Calculated properties

- gas-phase protolysis Nb((CH3)3CN)(N(CH3)2)3 + H2O2 → Nb((CH3)3CN)(N(CH3)2)2(OOH) + HN(CH3)2: PW6B95-D3(BJ)//ωB97X-D3(BJ) (remark: the same calculation in ωB97M-V missed its lab check on activation energies; part of the path wasn't followed, so the barrier may be higher) 298 K activation enthalpy for the singlet channel measured from the separated-reactant asymptote -29.5 kJ/mol
- vapor-phase conversion of CoCl2 into Co(C2H5)Cl2I via CH3CH2I oxidative addition: PBE0-D3(BJ)//ωB97X-D3(BJ) (remark: the same calculation in ωB97M-V missed its lab check on activation energies; the saddle lies below the product; backside and radical paths weren't searched) Δ‡H at 298 K (quartet path, vs. separated reactants) 57.9 kJ/mol